1. orthorhombic VNbO₅ in No. 31, (100) facet, 7.4-Å-thick slab: LAK theoretical E_gap 2.51 eV